{"formula": "Li2Ca6Mg3ZrS12", "sg": "C2/m", "xc": "r2SCAN+rVV10", "ε_static (point-charge screening)": 14.6}
{"formula": "Rb2Cu2TeS", "sg": "P21/m", "xc": "DFT-r2SCAN", "atomic volume [Å^3/atom]": 31.9}
{"formula": "Sr16Ge3As2Te7", "sg": "P1", "xc": "r2SCAN+rVV10", "atomic volume [Å^3/atom]": 33.3}
{"formula": "Ni9Ir2Zn", "sg": "P-3m1", "xc": "DFT-r2SCAN", "net magnetic moment μ [μ_B/atom]": 0.69}
{"formula": "Li4GeSiO6", "sg": "Pmn21", "xc": "DFT-r2SCAN", "net magnetic moment μ [μ_B/atom]": 0.00}
{"formula": "ThHf2Se6", "sg": "P-31m", "xc": "r2SCAN+rVV10", "density ρ [g cm⁻³]": 7.02, "signed distance to the hull of all other phases (positive above) [meV per atom]": 81, "cohesive energy per atom [eV atom⁻¹]": 5.62}
{"formula": "NiAs-type BaO", "sg": "P63/mmc", "case": "Cs_Ba", "xc": "the study of a defect in DD-RSH-CAM (with r2SCAN's lattice and size correction)", "donor level below the CBM (DD-RSH-CAM) [eV]": 3.70, "DD-RSH-CAM acceptor ionisation energy of the defect, measured from the valence band edge [eV]": 1.25, "deepest defect level from the nearest band edge (DD-RSH-CAM) [eV]": 1.25}
{"formula": "TlSiTe2", "sg": "I-42m", "xc": "r2SCAN+rVV10", "bulk elastic modulus [GPa]": 15}
{"formula": "PtZn3", "sg": "Pm-3m", "xc": "DFT-r2SCAN", "bulk elastic modulus [GPa]": 150}
{"formula": "Y2Ge3O9", "sg": "P63/m", "xc": "DFT-r2SCAN", "ΔEf [eV atom⁻¹]": -2.53}
{"formula": "HfNiAs", "sg": "P-6m2", "case": "no spin", "xc": "DFT-r2SCAN", "ΔEf [eV atom⁻¹]": -0.86}
{"formula": "InSi23", "sg": "Pm-3n", "case": "(110) surface", "xc": "DFT-r2SCAN", "surface energy [J/m2]": 1.15}
{"formula": "MgNi4Zn5Ge2", "sg": "Imma", "xc": "r2SCAN+rVV10", "density ρ [g cm⁻³]": 7.71, "signed distance to the hull of all other phases (positive above) [meV per atom]": 23, "cohesive energy per atom [eV atom⁻¹]": 3.41, "Fermi-level density of states [per eV per atom]": 0.32}
{"formula": "Lu2OsAl3", "sg": "R-3m", "case": "(12-32) surface", "xc": "DFT-r2SCAN", "surface energy [J/m2]": 1.69}
{"formula": "KB4CN3", "sg": "Cmcm", "xc": "DFT-r2SCAN", "ΔEf [eV atom⁻¹]": -1.01}
{"formula": "Li10Mg9Ta4O24", "sg": "P1", "xc": "DFT-r2SCAN", "ΔEf [eV atom⁻¹]": -2.84}